- Cu2MnZrS4 [Fmm2], neutral Cu_{Zr}, cell size N_atoms = 32: PBEsol average nearest-neighbor outward relaxation at the defect site -0.155 Å, largest atomic shift in the host crystal 0.169 Å
- Hf2CrN3 [Immm]: HSE06 (remark: doubtful: it includes the strain energy of another functional's geometry) ΔH_f -1.39 eV per atom